Simulation summary

Calculations on KRhSSe [R3m] with N12 yield a mh* (harmonic average over directions) of 1.432 m_e. With mBEEF, we obtain for ordered Ba0.5Ca0.5PdO3 [Amm2] (remark: doubtful) a mh* (harmonic average over directions) of 2.963 m_e.